First-principles data

Q: What does rev-vdW-DF2 give for Cu(111) with adsorbed CH2C(N)CH2O?
A: The d(C–O) in the adsorbate is 1.43 Å.

Q: What does transition-state theory on r2SCAN+rVV10 (no better than guessing on published processes) give for the initial uptake of Mo(C6H6)2 after the inhibitor bis(dimethylamino)dimethylsilane (100 Pa; a layer with a one-molecule gap in each cell wherever it stays) on bare Mo(110) surface relative to amorphous SiO2 with 4.1 OH nm⁻² (p_precursor = 10 Pa) (remark: this method missed its lab check on sticking probabilities; first steps on ideal surfaces, not a film's selectivity; one patch of a glass that a learned potential made; the limits are for a further step that takes 1 s or no time; the slab has a lower form; this approach missed its lab check on selectivity; uptake on Mo(110) may be too high; uptake on SiO2 is rough)?
A: The log10 uptake-rate ratio, Mo(110) over SiO2, at 350 °C (lower bound) is 14.8 and the upper bound for the uptake rate on Mo(110) relative to that on SiO2, as log10, at 350 °C is 16.0.

Task: estimate the r2SCAN result for a Zn atom (with a share of the trapped electrons; neighbours O at 1.97, 2.03 and 2.11 Å; nearest metal In at 2.73 Å; 2.41 Å from the defect) at interstitial H (charge -1; as a hydroxyl; nearest metals Zn at 2.4 Å, Zn at 2.5 Å, In at 2.5 Å, In at 2.6 Å and In at 2.7 Å) in amorphous ternary oxide containing indium and zinc in a mole ratio of 1 to 1 (remark: not checked against measurements; a learned potential made the glass; it may ionize in a larger cell; metals trap two of the electrons, and in HSE06 such forms are almost never as stable as charge +1; includes a lasting rearrangement of the glass; without the cell's charged background, about 0.2 eV higher per unit of positive charge; with the core hole its sign may differ).
Answer: initial-state Zn 1s core-level shift (CLS) from the mean Zn binding energy in the defect-free film 0.62 eV and Zn 1s BE shift (initial state only, same atom, defective minus pristine) 0.78 eV

Task: estimate the scalar-relativistic Hartree-Fock result for an isolated pair of neutral F and Hf atoms (lowest electronic state found, relative to the separate atoms) (remark: not checked against measurements; lacks spin-orbit coupling, which matters here).
Answer: energy relative to the separated atoms at R = 0.8 Å 162.4 eV, energy relative to the separated atoms at R = 0.9 Å 95.22 eV, energy relative to the separated atoms at R = 1 Å 56.79 eV, energy relative to the separated atoms at R = 1.1 Å 33.31 eV, energy relative to the separated atoms at R = 1.2 Å 18.46 eV and energy relative to the separated atoms at R = 1.3 Å 8.881 eV

Q: What does rev-vdW-DF2//r2SCAN+rVV10 give for the etch step *MoI + *I → MoI2(g) (the Mo is an adatom, and takes I from the terrace) on Mo(110) whose terrace holds 3.6 I atoms per nm² (surface area of 1.12 nm² per cell) (remark: not checked against measurements; other bonds change too)?
A: The ΔE‡ is 0.29 eV and the transition-state energy relative to the adsorbed products is 0.27 eV.

Task: estimate the optB88-vdW//rev-vdW-DF2 result for TiI3/C54-TiSi2(131) (Si/Ti-terminated, axis convention a < b < c) (remark: the same calculation in rev-vdW-DF2 missed its lab check).
Answer: energy of adsorption (negative = exothermic) -4.57 eV and formation energy, ΔE_form, using solid Ti, HI gas and H2 gas as references -7.19 eV

Task: estimate the CCSD(T)//PBE0-D3(BJ) result for the gas-phase reaction Ta(NEt)H3 → Ta(NEt)H2 + H (remark: not checked against measurements).
Answer: bond dissociation enthalpy, ΔH_298 337.7 kJ mol⁻¹

Q: What does transition-state theory on HSE06-D3(BJ)//r2SCAN+rVV10 give for the reaction O-[C4H12NSi]* + Ta(NMe2)5 → O-Ta(NMe2)4* + [C4H12NSi]NMe2 (Ta(NMe2)5 = pentakis(dimethylamido)tantalum) at a full inhibitor layer of bis(dimethylamino)dimethylsilane (bound by SiMe2(NMe2)2 + H* → SiC4H12N* + C2H7N; 2.1 per nm²), less one molecule per cell, on a-SiO2 with an OH site density of 4.1 sites/nm² (in-plane cell area 1.45 nm², pressure of the gas 10 Pa) (remark: not checked against measurements; from a constrained structure, not a true saddle; one patch of a glass that a learned potential made; the reference layer relaxed to a lower form; the slab has a lower form; with estimated vibrations)?
A: The log10 of net reaction events per site per second at 150 °C, disregarding competing reactions is -15.7, the log10 of net reaction events per site per second at 250 °C, disregarding competing reactions is -13.0 and the log10 of net reaction events per site per second at 350 °C, disregarding competing reactions is -11.1.